* OH-terminated m-HfO2(-111) (terminal OH: 2.3 nm⁻², bridging OH: 2.3 nm⁻²), surface Hf atom (bonded to 6 O, and to O of the adsorbate; 1.8 Å below the adsorbate-free surface's top heavy atom) beside the adsorbed product of the step O-SiH2(NEt2)* + H2O → O-SiH2(OH)* + HNEt2 (earlier: SiH2(NEt2)2 binds at O-H and loses NEt2 as HNEt2), θ = 0.76 nm⁻²: r²SCAN on r²SCAN+rVV10 geometries (remark: the product may have lower forms) atoms-in-molecules (AIM) charge on Hf in the ground state 2.67 e, Hf Bader charge (core-hole state, incl. hole charge) 2.82 e